{"compound": "aluminum (Al)", "space_group": "Fm-3m, #225", "system": "(111) cleavage with Co replacing Al atoms at the fracture plane, 3.63 Co per nm² or 1 per 4 primitive cells of the plane, neutral cell, cut between atomic planes 2.30 Å apart", "method": "PBEsol on rescaled r²SCAN geometries", "remark": "the same calculation in r2SCAN missed its lab check; may be of another magnetic state", "change in relaxed cleavage energy per cobalt atom (energy of segregation from the crystal to the cleaved surface, negative means embrittlement) [eV]": 0.37, "relative change in relaxed W_sep vs. the pure crystal [%]": 10.7}
{"compound": "Σ49 (853)[-111] symmetric tilt grain boundary in bcc Ta", "method": "r2SCAN", "remark": "this method missed its lab check", "specific grain boundary energy [J m⁻²]": 1.102, "V_exc per unit area [Å]": 0.06}
{"compound": "free-standing TiO2(001) thin film (rutile, P42/mnm, 10 cation layers)", "system": "2×2 cell, with 12 H2O taken up on each face per 84 Å² cell", "method": "r²SCAN+rVV10", "remark": "not checked against measurements; some molecules are loosely bound and turn easily; sensitive to the arrangement of H", "average Bader charge per cation in cation layer 1 from the higher-E_vac surface [e]": 2.37, "average Bader charge per cation in cation layer 2 from the higher-E_vac surface [e]": 2.37, "average Bader charge per cation in cation layer 3 from the higher-E_vac surface [e]": 2.36, "average Bader charge per cation in cation layer 4 from the higher-E_vac surface [e]": 2.37, "average Bader charge per cation in cation layer 5 from the higher-E_vac surface [e]": 2.37, "average Bader charge per cation in cation layer 6 from the higher-E_vac surface [e]": 2.37}
{"compound": "amorphous InGaZnO_x (In/Ga/Zn molar ratio 2/1/2)", "system": "Zn atom (bonded to 4 O; 3.69 Å from the defect) at interstitial H (charge -1; as a hydroxyl; nearest metals Zn at 2.6 Å, In at 2.7 Å, In at 2.7 Å, Zn at 2.9 Å and In at 2.9 Å)", "method": "LAK on r²SCAN geometries", "remark": "such values missed their lab check; a learned potential made the glass; it may ionize in a larger cell; metals trap two of the electrons, and in HSE06 such forms are almost never as stable as charge +1", "nuclear quadrupole coupling constant C_Q of ⁶⁷Zn [MHz]": -21.9}